{"formula": "substitutional nitrogen (N_O) with additional hydrogen near the a-Al2O3/a-In3GaZn2O8 heterointerface", "case": "0.1 Å into the amorphous In3GaZn2O8 from interface 1", "xc": "r2SCAN meta-GGA", "remark": "one site in one model; the glass itself may hold the carrier; the passivant doesn't stay bonded at the defect; includes a wider rearrangement of the stack; its depth differs with its charge; the same calculation in HSE06 missed its lab check", "transition level above valence band of amorphous In3GaZn2O8 (+5/0) [eV]": 0.86}
{"formula": "Si_Hf point defect close to the interface of amorphous HfO2 on amorphous In3GaZn2O8", "case": "2.5 Å into the amorphous HfO2 from interface 1, at a site bonded to 8 O", "xc": "r2SCAN meta-GGA", "remark": "one site in one model; a metastable level in HSE06; the glass itself may hold the carrier; not converged with the cell's size; the same calculation in HSE06 missed its lab check", "transition level above valence band of amorphous In3GaZn2O8 (+1/0) [eV]": 0.07}